Calculated properties

Q: What does PET-OMAD-S (machine-learned potential) give for Na₂Ta₂SeS₃ [P3m1, #156]?
A: The formation energy per atom is -1.19 eV/atom.

Task: estimate the SevenNet-0 (machine-learned potential) result for CoNi₃B₂ [Fmm2, #42].
Answer: formation energy per atom -0.30 eV/atom

Task: estimate the BLYP result for Ru₃Ga₂Al [Cmmm, #65] (remark: doubtful: it includes the strain energy of another functional's geometry).
Answer: formation energy per atom -0.23 eV/atom

Task: estimate the HSE06 result for LiSbS [P2₁/m, #11].
Answer: formation energy per atom -0.80 eV/atom

Task: estimate the r²SCAN result for Sn₇Si₅ [Cm, #8].
Answer: formation energy per atom 0.22 eV/atom

Q: What does rVV10 give for MoTlOI₄ [C2, #5] (remark: not the ground state)?
A: The formation energy per atom is -1.02 eV/atom.

Q: What does GAM give for BaSr₂TeS₂ [Cc, #9]?
A: The formation energy per atom is -1.64 eV/atom.

Q: What does HSE06 give for Sc2RhZn [Fm-3m] (remark: doubtful: it includes the strain energy of another functional's geometry)?
A: The formation energy per atom is -0.78 eV/atom.

Q: What does PBEsol give for MnPt₄Zn₃ [Pmmm, #47]?
A: The formation energy per atom is -0.50 eV/atom.

Q: What does vdW-DF2 give for La₂NiAgZn [P2₁/m, #11] (remark: doubtful: it includes the strain energy of another functional's geometry)?
A: The formation energy per atom is -0.38 eV/atom.

Q: What does LDA give for Nb4Mn6SiGe [P-3m1] (remark: doubtful: it includes the strain energy of another functional's geometry)?
A: The formation energy per atom is -0.31 eV/atom.

Task: estimate the r²SCAN+D3(BJ)-ATM+SOC result for SrScCuSeTe2 [Cmcm].
Answer: formation energy per atom -1.44 eV/atom

Q: What does HSE06 give for TiPdAu [I4mm, #107] (remark: doubtful: it includes the strain energy of another functional's geometry)?
A: The formation energy per atom is -0.69 eV/atom.

Q: What does PBEsol give for Tl2O6BrCl [R3m]?
A: The formation energy per atom is -0.32 eV/atom.

Task: estimate the PET-MAD-S 1.6 (machine-learned potential) result for GaAlAsSb [R3m, #160].
Answer: formation energy per atom -0.35 eV/atom

Q: What does SevenNet-0 (machine-learned potential) give for Sr4HfTi3O11 [Pm]?
A: The formation energy per atom is -3.11 eV/atom.

Task: estimate the r²SCAN result for LaPtGe2 [Cmcm].
Answer: formation energy per atom -1.01 eV/atom

Task: estimate the HSE06 result for CaMgAuIn [C2/m, #12] (remark: doubtful: it includes the strain energy of another functional's geometry).
Answer: formation energy per atom -0.55 eV/atom

Q: What does PBEsol give for InGa3BNP4 [Cm]?
A: The formation energy per atom is -0.21 eV/atom.

Task: estimate the r²SCAN-L result for NbSn2Se3S3 [Cm] (remark: doubtful: it includes the strain energy of another functional's geometry).
Answer: formation energy per atom -0.61 eV/atom

Q: What does PBEsol give for Na2ZnFeF6 [Amm2]?
A: The formation energy per atom is -2.35 eV/atom.

Task: estimate the r²SCAN result for Pd₃Au₅ [Cmmm, #65].
Answer: formation energy per atom -0.09 eV/atom

Q: What does PBEsol give for TiNiP [Pnma, #62]?
A: The formation energy per atom is -1.18 eV/atom.

Task: estimate the PBEsol result for Ca₂CdPAs [Cmc2₁, #36].
Answer: formation energy per atom -0.95 eV/atom